Calculated properties

| Formula | System | Theory | Remark | Result |
|---|---|---|---|---|
| amorphous SiBCN network in which 8% of the atoms are hydrogen (simulation cell Si<sub>28</sub>B<sub>24</sub>N<sub>54</sub>C<sub>8</sub>H<sub>10</sub>) | reaction B-N + H2 → B-H + H-N of one molecule with one B-N bond, one typical site, d(B–N) = 1.49 Å, attacked B bound to 2 N + 1 C, leaving N to 1 B + 2 Si, ∠(attacked–leaving–neighbor) = 104°, 129° | transition-state theory on r2SCAN+rVV10 | not checked against measurements; the glass is a bond-switching model; other bonds change too; this glass's gap and easiest reactions may be those of defects; no tunnelling or back reaction | lg k at 400 °C (rate constant k in s⁻¹, reactant molecule already beside the bond) -5.0; base-10 logarithm of the per-bond reaction rate in s⁻¹ under equilibrium with the gas phase (p = 1 bar, T = 400 °C) -7.2; lg k at 900 °C (rate constant k in s⁻¹, reactant molecule already beside the bond) 1.0; base-10 logarithm of the per-bond reaction rate in s⁻¹ under equilibrium with the gas phase (p = 1 bar, T = 900 °C) -1.3 |
| inward diffusion of O at the Al(111) surface | 2.0 O atoms/nm², from its most stable site on the surface to that up to 2.15 Å deep | r2SCAN+rVV10 + harmonic transition-state theory on rescaled rev-vdW-DF2 geometries and vibrations | - | log₁₀ rate constant (s⁻¹) at 200 °C -9.0; log₁₀ rate constant (s⁻¹) at 300 °C -5.1; log₁₀ rate constant (s⁻¹) at 400 °C -2.4 |